Simulation summary

low-density non-crystalline InGaZnO₄ (mass density 5.53 g/cm³), In atom (bonded to 5 O; 3.89 Å from the defect) at an O vacancy holding one H (charge +1; as H on metal; the missing O was bonded to 1 Ga and 2 Zn; nearest metals Ga at 1.7 Å, Zn at 2.0 Å, Ga at 3.0 Å, Zn at 3.1 Å and Ga at 3.7 Å) by HSE06 on r2SCAN geometries (remark: such values missed their lab check, which had only other elements; a learned potential made the glass) -> C_Q (e²qQ/h) of ¹¹⁵In 173 MHz
amorphous 4:2:3 indium-gallium-zinc oxide, In atom (neighbours O at 2.12, 2.22, 2.23, 2.24 and 2.60 Å; H at 1.87 Å; nearest metal Zn at 3.36 Å; 1.87 Å from the defect) at interstitial H (charge -1; as H on metal; nearest metals In at 1.9 Å, In at 1.9 Å, Zn at 3.5 Å, Zn at 3.5 Å and In at 3.6 Å) by r²SCAN (remark: such values missed their lab check, which had only other elements; a learned potential made the glass; usually not the lowest form at this charge; includes a lasting rearrangement of the glass) -> C_Q (e²qQ/h) of ¹¹⁵In -173 MHz, η_Q 0.58
amorphous In-Ga-Zn oxide (In:Ga:Zn = 3:1:1), In atom (bonded to 6 O at 2.09 to 2.31 Å), defect-free, quenched sample 3 by r²SCAN (remark: such values missed their lab check, which had only other elements; a learned potential made the glass) -> C_Q (e²qQ/h) of ¹¹⁵In 83 MHz, η_Q 0.82
amorphous oxide of In and Zn in the atomic ratio 2:1, In atom (bonded to 5 O; to 6 O without the defect; 3.90 Å from the defect) at interstitial H (charge -1; as a hydroxyl; nearest metals In at 2.6 Å, Zn at 2.7 Å, In at 2.7 Å, In at 2.7 Å and Zn at 2.8 Å) by LAK on r2SCAN geometries (remark: such values missed their lab check, which had only other elements; a learned potential made the glass; it may ionize in a larger cell; metals trap two of the electrons, and in HSE06 such forms are almost never as stable as charge +1; the sign means little, as η is near 1) -> C_Q (e²qQ/h) of ¹¹⁵In 210 MHz